DFT results

Compound	System	Method	Remark	Result
free-standing 1T-HfS2 monolayer with W at the Hf site	-	hybrid DFT (HSE06)	r2SCAN+rVV10 and HSE06 give different structures; such sites, shapes and spins missed their lab check	shortest W–S bond length, charge state +1 2.27 Å; Bader net charge on tungsten in charge state +1 1.92 e
rhombohedral MoS2	W at an interstitial site (W_i)	hybrid DFT (HSE06)	-	d_min(W–S), q = +2 2.33 Å; d_min(W–S), q = +1 2.33 Å; d_min(W–S), q = 0 2.31 Å
zinc-blende CdS	W substitutional on Cd (W_Cd)	DD-RSH-CAM	-	d_min(W–S), q = +4 2.18 Å; magnitude of the W displacement from its lattice site for defect charge +4 0.05 Å; d_min(W–S), q = +3 2.24 Å; magnitude of the W displacement from its lattice site for defect charge +3 0.03 Å; d_min(W–S), q = +2 2.32 Å; magnitude of the W displacement from its lattice site for defect charge +2 0.02 Å